Calculated properties

Sc4SnAsTe2 (P2/m) | DFT-HSE06 | volume: 24 Å³ per atom
Sr3NiO4 (Pm-3m) | DFT-PBEsol (remark: not the ground state; without LO-TO splitting) | top optical phonon: 343 cm⁻¹
CrAlF6 (chromium aluminum fluoride) (P4/mmm, #123), ordered P4/mmm structure with 67% unlike-atom pairs | LDA+U | largest spin moment on one atom: 2.772 μB
C2H4N2O2 (P21/c, #14), under 3 GPa | rVV10 | hole mass (harmonic mean over directions): 2.687 m_e
Pt2Al3 intermetallic (P-3m1, #164), uniaxial [0001] strain of -2.4% | MEAM (force field) (remark: without LO-TO splitting) | top optical phonon: 508 cm⁻¹
YLu2Au3 intermetallic (P4/mmm, #123) | SevenNet-l3i5 (machine-learned potential) | energy of formation: -0.9 eV per atom
ordered Ge0.6Sn0.4S0.4Te0.6 (R3m, #160) | PET-OMat-S (machine-learned potential) | energy of formation: -0.2 eV per atom
LaLu5Ru4Ni2 intermetallic (I4/mmm, #139) | DFT-r2SCAN | density of states within about 0.4 eV of the Fermi level: 0.466 states/eV per atom